[harmonic transition-state theory on optB88-vdW//rev-vdW-DF2] HCO(a) → CO(a) + H(a) on HfN(100)-Hf/N (remark: the same calculation in rev-vdW-DF2 missed its lab check on barriers; no saddle was found on the path): log10 of the forward rate coefficient in s⁻¹ at 200 °C = 6.2, log10 of the forward rate coefficient in s⁻¹ at 300 °C = 7.6, log10 of the forward rate coefficient in s⁻¹ at 400 °C = 8.7, log10 of the backward rate constant in site⁻¹ s⁻¹ at 300 °C and unit coverages = 7.7